Simulation summary

gas-phase conversion of Al(CH3O)(CH3)2 to Al(CH3O)2(CH3) via protonolysis by CH3OH with release of CH4
functional: transition-state theory with Eckart tunneling on r²SCAN-D4//ωB97X-D3(BJ)
remark: the same calculation in ωB97M-V missed its lab check on rates; overstated, as the saddle lies below the reactants
log₁₀ of the rate coefficient in cm³ molecule⁻¹ s⁻¹ at 100 °C in the high-pressure limit: -10.4
log₁₀ of the rate coefficient in cm³ molecule⁻¹ s⁻¹ at 200 °C in the high-pressure limit: -11.2
log₁₀ of the rate coefficient in cm³ molecule⁻¹ s⁻¹ at 300 °C in the high-pressure limit: -11.8
log₁₀ of the rate coefficient in cm³ molecule⁻¹ s⁻¹ at 400 °C in the high-pressure limit: -12.1

clean tetragonal SrTiO3(001) with TiO2 as the outermost layer, etch step CHF3(g) → CHF2 (on 1 O and 1 Ti) + F (on 1 Ti) (CHF3 breaking its C-F bond), 1.21 nm² surface cell
functional: transition-state theory on rev-vdW-DF2//r²SCAN+rVV10
remark: not checked against measurements
log10(rate/s⁻¹) per free site, from the gas at 1 Torr and 25 °C: -13.4
log10(rate/s⁻¹) per free site, from the gas at 1 Torr and 250 °C: -7.1
log10(rate/s⁻¹) per free site, from the gas at 1 Torr and 600 °C: -3.6
log10 k (k in s⁻¹) at 25 °C, starting from the adsorbed state: -9.0
log10 k (k in s⁻¹) at 250 °C, starting from the adsorbed state: 0.1
log10 k (k in s⁻¹) at 600 °C, starting from the adsorbed state: 5.0

H/Si(111) at 1 ML coverage (one H atop each surface Si), gain peak (mostly the antisymmetric deformation of CH3 bonded to Si) in the infrared difference spectrum (after less before, reacting groups only, field normal to the surface, 20 cm-1 line width) of the step Si-H* + SiMe3(NMe2) → Si-SiMe3* + HNMe2, cell area 1.2 nm²
functional: r²SCAN+rVV10
remark: not checked against measurements; the product may have lower forms
gain in integrated IR intensity per cell, taken as that of one line of matching height: 3.8 km/mol

zinc-blende BN, O_N–C_B pair, charge -1, Cs symmetry, atom: the defect's C, with 2 N and 1 B as neighbours
functional: HSE06 at r²SCAN's lattice
highest local vibrational mode (LVM) frequency with only this atom allowed to move: 1071 cm-1

Nb4N3 in I4/mmm, No. 139, vacancy-mediated silicon diffusion, replacing niobium, with a niobium-site vacancy as its partner
functional: r2SCAN meta-GGA
Q_B(Si, TS) from Bader charge analysis: 3.10 e
μ(Si) at the transition state: 0 μ_B
saddle-point relaxation volume: -3.9 Å^3
minimum Si-N distance at the transition state: 1.73 angstrom

transition state of the gas-phase protolysis TiCpCl3 + HI → TiCpCl2I + HCl, on the singlet potential energy surface
functional: ωB97X-D3(BJ)
interatomic distance R(Ti-Cl) of the cleaving bond: 2.45 angstrom
Ti–Cl Mayer BO (bond being broken): 0.74
interatomic distance R(H-I) of the cleaving bond: 1.76 angstrom
H–I Mayer BO (bond being broken): 0.62
r_Ti–I (forming bond): 3.03 angstrom
Ti–I Mayer bond order (forming bond): 0.52

TiSi in Pnma, No. 62, unsupported (010) film with a thickness of 1.45 nm, made, 8-layer slab
functional: PBEsol on rescaled r²SCAN geometries
N(E_F): 0.444 states/(eV atom)

monoclinic HfO2 in P21/c, Al on Hf's site next to Nb on Hf's site, charge -1, spin 1/2, about C1 symmetry, nucleus: Hf with 7 O at 2.03 to 2.25 Å, 3.38 Å from the atom with the most spin
functional: HSE06 hybrid DFT
remark: hardly checked against measurements for such a metal; the isotropic part lacks core polarization
isotropic hyperfine coupling constant of ¹⁷⁷Hf: 21.3 MHz
dipolar ¹⁷⁷Hf hyperfine coupling constant T (A∥ = a_iso + 2T): 0.49 MHz